[r2SCAN+rVV10] 5-atom Ru cluster on CH₃-terminated Si(111), with one CH₃ per top-layer Si atom, lowest form found, unreacted with the surface (remark: this method missed its lab check; a much lower form may have been missed; rests on an intact structure that is metastable against reacting with the surface): reaction energy for dissociation into adsorbed fragments of 3 and 2 atoms = 5.07 eV